CaLa2ZrO6 [R-3], (11-20) surface, 11.9 Å film by r2SCAN meta-GGA → valence band maximum below the vacuum level 5.53 eV
monoclinic HgSnS (010) [P2$_1$/m], 9.9 Å film by PBEsol+D3(BJ) → valence band maximum below the vacuum level 4.23 eV
monoclinic YNbO$_4$ (010) [P2/c], 10.8 Å film by GGA-PBEsol → valence band maximum below the vacuum level 7.07 eV
NdY3S6 [P21/m], (001) surface, 10.6 Å film by r2SCAN meta-GGA → valence band maximum below the vacuum level 5.50 eV
orthorhombic GaTaO$_4$ (010) [Pnc2], 11.6 Å film by HISS → valence band maximum below the vacuum level 9.75 eV
tetragonal Cu$_4$ZrS$_4$ (001) [I-42m], 10.7 Å film by r2SCAN meta-GGA → valence band maximum below the vacuum level 5.98 eV
K3BiO4 [P-1], (110) surface, 7.6 Å film by DFT-LDA → valence band maximum below the vacuum level 4.45 eV
trigonal P$_2$WO$_8$ [P-3m1], freestanding sheet, 2 layers by TASK → valence band maximum below the vacuum level 10.42 eV
monoclinic Bi$_2$InS$_4$I (010) [C2/m], 7.9 Å film by HISS+SOC → valence band maximum below the vacuum level 6.92 eV
hexagonal Sc$_4$C$_2$SSe (11-20) [P-6m2], 5.2 Å film by r2SCAN+SOC → valence band maximum below the vacuum level 4.17 eV
hexagonal MgIn$_2$As$_2$ (11-20) [P6$_3$/mmc], 8.1 Å film by HSE12s → valence band maximum below the vacuum level 4.48 eV
monoclinic BiSb$_3$Se$_4$Te$_2$ [Cm], freestanding sheet, 2 layers by HSE06@PBE (remark: doubtful) → valence band maximum below the vacuum level 5.62 eV
rhombohedral HfZr$_2$S$_3$Se$_3$ [R3], freestanding sheet, 3 layers by HISS+SOC (remark: doubtful) → valence band maximum below the vacuum level 6.65 eV
Ga5AlP4As2 [Cm], (010) surface, 5.8 Å film by optB88-vdW → valence band maximum below the vacuum level 5.54 eV
orthorhombic Bi$_2$OSF$_2$ (110) [Pmc2$_1$], 3.4 Å film by HISS+SOC → valence band maximum below the vacuum level 6.97 eV
monoclinic CaTl$_2$Br$_4$ (100) [C2/m], 12.2 Å film by HSE06 hybrid DFT → valence band maximum below the vacuum level 6.82 eV